First-principles data

single Al adatom at a triangular-microfacet step edge (B step) on the (111) face of Pt; transition-state theory on r2SCAN+rVV10 with PBEsol's prefactor (remark: this method missed its lab check on barriers; the slab's magnetism may be an artefact); rate per path of descending the step by a hop (25 °C): 370000 s⁻¹; rate per path of descending the step by a hop (100 °C): 9.7e+06 s⁻¹; rate per path of descending the step by a hop (250 °C): 4e+08 s⁻¹; rate per path of descending the step by a hop (400 °C): 3.2e+09 s⁻¹